When tetragonal Al₃CoNi₃Pt (P4mm, No. 99) is calculated with r2SCAN+rVV10 (remark: doubtful: it includes the strain energy of another functional's geometry), the formation energy is -0.50 eV/atom.
When the neutral oxygen vacancy (site 2 of 2) in monoclinic C₃O₃Rb (C2/m, No. 12) (28-atom cell) is calculated with r²SCAN, the net spin moment of the cell is 2 μB, the largest spin moment on one atom is 0.546 μB and the median energy of the optical transitions is 2.293 eV.
When Ge substituting for Ru in RuO2 (P42/mnm) (1 in 8) is calculated with r2SCAN+D3(BJ)-ATM, the substitution energy is -1.38 eV.
We ran PET-MAD-S 1.6+D3(BJ) (machine-learned potential) on tetragonal Cs₂MgSnTe₄ (I-42m, No. 121) and found that its elastic constant C44 is 9.46 GPa, its Poisson's ratio (Hill average) is 0.258, its longitudinal speed of sound in a polycrystal is 2.561 km/s, its transverse speed of sound in a polycrystal is 1.462 km/s and its elastic Debye temperature is 143.1 K.
When mercury on the cadmium site in orthorhombic CdCu₂S₄Sn (Pmn2₁, No. 31) (1 in 4) is calculated with r2SCAN+SOC (remark: doubtful: it includes the strain energy of another functional's geometry), the substitution energy is 1.09 eV.
When In4Al4P6SbAs (Cm) is calculated with HSE06, the theoretical band gap is 0.84 eV.
We ran HSE06 on the neutral iridium vacancy (next to 10 Ir and 2 Mo) in cubic Ir₇Mo (Fm-3m, No. 225) (32-atom cell) and found that its density of states within about 0.4 eV of the Fermi level is 0.612 states/eV per atom.
When the (010) surface of monoclinic Be₂MgSe₃ (Cc, No. 9) (11.5 Å film) is calculated with revTPSS, the electron affinity is 2.95 eV.
We ran WC on the (10-10) surface of trigonal Ni₃Sr₂ (P-3m1, No. 164) (10.5 Å film) (remark: doubtful: the cells may be in different spin or electronic states, so their differences needn't come from the stated change) and found that its surface energy is 1.57 J/m2.
When monoclinic AgAlAuInTe₄ (C2, No. 5) is calculated with HSE06, the volume is 32.0 Å³/atom.
We ran HSEsol on the (010) surface of orthorhombic AgAuK₂O₄ (Amm2, No. 38) (10.7 Å film) and found that its theoretical smallest direct gap is 2.201 eV.
We ran r²SCAN on the (101) surface of rutile SnO2 (P42/mnm) (5.3 Å film) and found that its theoretical band gap is 1.39 eV. When SnO2 (P42/mnm) is measured, the band gap is 3.6 eV (n-type).
When the (110) surface of Rb2TaF2Br4 (C2/m) (5.9 Å film) is calculated with HSE03+SOC, the work function is 3.78 eV.
We ran optPBE-vdW on tetragonal CuIr₂Ta (P4/mmm, No. 123) and found that its density of states within about 0.4 eV of the Fermi level is 0.286 states/eV per atom.
When lanthanum on the barium site in monoclinic BaCuIr (C2/m, No. 12) (1 in 12) is calculated with r2SCAN+SOC, the density of states within about 0.4 eV of the Fermi level is 0.466 states/eV per atom.
When the neutral scandium vacancy (site 3 of 3) in monoclinic InN₆Sc₃Y₂ (C2, No. 5) (36-atom cell, from the pure elements) is calculated with r2SCAN+D3(BJ)-ATM, the formation energy is 9.93 eV.
We ran r²SCAN on a (10-10) film of WCr2 (about 8 Å thick, with V for the outermost Cr) and found that its work function is 4.45 eV.
We ran r²SCAN on the (110) surface of orthorhombic CoNiPt₂ (Pmm2, No. 25) (8.6 Å film) and found that its net magnetic moment is 0.95 μB/atom.
When the (10-10) surface of hexagonal Ge₂Ni₆Si (P-62m, No. 189) (11.1 Å film) is calculated with HSE06, the density of states within about 0.2 eV of the Fermi level is 0.285 states/eV per atom.
When rhombohedral I₆KLaLiNa (R3, No. 146) is calculated with BLYP+D3(BJ), the volume is 38.0 Å³/atom.
When molybdenum on the titanium site (site 2 of 3) in rhombohedral Pt₃Ti₄ (R-3, No. 148) (1 in 16) is calculated with r²SCAN, the substitution energy is 0.17 eV.
We ran HSE06 on Al substituting for Sn in Ba5Ga5Sn (P-6m2) (1 in 4) and found that its density of states within about 0.4 eV of the Fermi level is 0.358 states/eV per atom.
When Cr substituting for Li in Li2O (Fm-3m) (1 in 32) is calculated with LDA+U, the net spin moment of the cell is 5 μB and the largest spin moment on one atom is 4.033 μB.
We ran r²SCAN on the (101) surface of Rh4Ni (I4/mmm) (7.9 Å film) and found that its density of states within about 0.2 eV of the Fermi level is 1.705 states/eV per atom.
When Zr6RuS (P-1) is calculated with GGA-PBEsol, the volume is 20.3 Å³/atom.
We ran r2SCAN+D3(BJ)-ATM on the (110) surface of monoclinic C₃N₂Ti₈ (C2/m, No. 12) (5.1 Å film) and found that its surface energy is 2.77 J/m2.
We ran r²SCAN on a neutral Sb-on-As antisite (site 4 of 5) in In3Al4As5Sb2 (Cm) (42-atom cell) and found that its mean outward shift of the defect site's first shell of neighbours is 0.132 Å and its largest shift of a host atom is 0.146 Å.
When rhombohedral B₂CLa (R-3m, No. 166) is calculated with HSE06, the density of states within about 0.4 eV of the Fermi level is 0.230 states/eV per atom.
When a (100)-oriented film of GaMgRu (about 10 Å thick (on the ordered crystal's own axes), with In for the outermost Ga) is calculated with HISS, the work function is 4.18 eV.
When InSb2Se (R3m) is calculated with LDA (remark: doubtful: it includes the strain energy of another functional's geometry), the formation energy is -0.16 eV/atom.
We ran LDA on sulfur on the nitrogen site in orthorhombic MoNNa₅O₄ (Cmcm, No. 63) (1 in 4) and found that its net spin moment of the cell is 1 μB.
When a neutral gold antisite on the palladium site (site 2 of 5) in tetragonal AuNbPd₁₄ (P4/mmm, No. 123) (32-atom cell) is calculated with HSE06, the density of states within about 0.4 eV of the Fermi level is 0.655 states/eV per atom.